Simulation summary

Q: What does r2SCAN meta-GGA give for NdCu2Mn5O12 in Immm, orthorhombic?
A: The E_f is -2.0 eV/atom.